When LiCuF4 (P21/c) is calculated with HSE06 hybrid DFT, the computed VBM–CBM gap is 3.23 eV.

When PaCoPb (F-43m) is calculated with r2SCAN meta-GGA, the D_calc is 12.51 g cm⁻³, the E_hull (compound itself excluded from the hull) is 30 meV/atom and the cohesive energy per atom is 4.81 eV atom⁻¹.

When KNbMo2Si6N12 (P63/mcm) is calculated with r2SCAN meta-GGA, the ΔEf is -1.16 eV atom⁻¹.

We ran r2SCAN+U on a Pb5Ti5O14(101) slab (P1) and found that its surface energy is 0.78 J/m².